Task: estimate the DFT (r2SCAN) result for a (010)-oriented surface of TiCo₂NiSi₂ (P2₁/m, monoclinic) (5.4 Å film).
Answer: computed energy band gap 0.00 eV

Task: estimate the hybrid DFT (HSE06) result for Zn₄SeTeS₂ (Cm, monoclinic).
Answer: computed energy band gap 2.04 eV